We ran DD-PBE0 on HSE06 geometries on a Vac_{Mg}-Sc_{Mg} pair in magnesium oxide [Fm-3m] (charge 0, spin 1/2, about Cs symmetry, nucleus: Mg with 6 O at 2.01 to 2.22 Å, 2.22 Å from the atom with the most spin) (remark: HSE06, which gave the structure, may spread the hole too far) and found that its ²⁵Mg quadrupolar coupling constant CQ is 6.81 MHz and its spin-up minus spin-down electron count in the atom's Voronoi cell is 0.010 electrons. When a H_{i}-Mg_{Al} pair in wurtzite aluminum nitride (charge +1, spin 1/2, about Cs symmetry, nucleus: Mg with 4 N at 1.98 to 2.23 Å, part of the defect, 2.23 Å from the atom with the most spin) is calculated with r2SCAN on HSE06 geometries (remark: the sign means little, as η is near 1), the ²⁵Mg quadrupolar coupling constant CQ is -16.0 MHz. When a Zn_{Al}-Mg_{Al} pair in alpha-alumina (charge -1, spin 1/2, about C1 symmetry, nucleus: Mg with 6 O at 1.93 to 2.09 Å, part of the defect, 1.98 Å from the atom with the most spin) is calculated with PBEsol on HSE06 geometries (remark: HSE06, which gave the structure, may spread the hole too far; the sign means little, as η is near 1), the ²⁵Mg quadrupolar coupling constant CQ is 3.63 MHz. When a Mg_{Ga}-Al_{Ga} pair in monoclinic gallium oxide (charge 0, spin 1/2, on the Ga site with 6 O at a mean 2.00 Å and the Ga site with 6 O at a mean 2.00 Å, about C1 symmetry, nucleus: Mg with 6 O at 1.97 to 2.17 Å, part of the defect, 2.17 Å from the atom with the most spin) is calculated with DD-PBE0 on HSE06 geometries, the ²⁵Mg quadrupolar coupling constant CQ is 8.12 MHz and the spin-up minus spin-down electron count in the atom's Voronoi cell is -0.004 electrons. When a Vac_{C}-Mg_{C} pair in diamond (carbon) (charge -3, spin 1/2, about Ci symmetry, nucleus: Mg with 6 C at 2.05 to 2.07 Å, part of the defect, 2.06 Å from the atom with the most spin) is calculated with DD-PBE0 on HSE06 geometries, the ²⁵Mg quadrupolar coupling constant CQ is -9.39 MHz and the spin-up minus spin-down electron count in the atom's Voronoi cell is 0.027 electrons. When a Mg_{Ga}-Mg_{Ga} pair in α-gallium nitride (charge -1, spin 1/2, about Cs symmetry, nucleus: Mg with 4 N at 2.00 to 2.14 Å, part of the defect, 2.14 Å from the atom with the most spin) is calculated with DD-PBE0 on HSE06 geometries, the ²⁵Mg quadrupolar coupling constant CQ is 13.7 MHz and the spin-up minus spin-down electron count in the atom's Voronoi cell is 0.016 electrons. We ran DD-PBE0 on HSE06 geometries on a Vac_{O}-Mg_{Zr} pair in monoclinic zirconia (charge -1, spin 1/2, on the O site with 3 Zr at a mean 2.09 Å, about C1 symmetry, nucleus: Mg with 6 O at 2.04 to 2.36 Å, part of the defect, 4.22 Å from the atom with the most spin) and found that its ²⁵Mg quadrupolar coupling constant CQ is 7.89 MHz and its spin-up minus spin-down electron count in the atom's Voronoi cell is 0.052 electrons. When a Mg_{Si}-Cl_{C} pair in 4H-silicon carbide [P6_3mc] (4H polytype, charge 0, spin 1/2, on the hexagonal site of C and the quasi-cubic site of Si, about C1 symmetry, nucleus: Mg with 3 C at 2.02 to 2.03 Å and 1 Cl at 2.32 Å, part of the defect, 3.87 Å from the atom with the most spin) is calculated with PBEsol on HSE06 geometries, the ²⁵Mg quadrupolar coupling constant CQ is 26.9 MHz and the spin-up minus spin-down electron count in the atom's Voronoi cell is 0.002 electrons.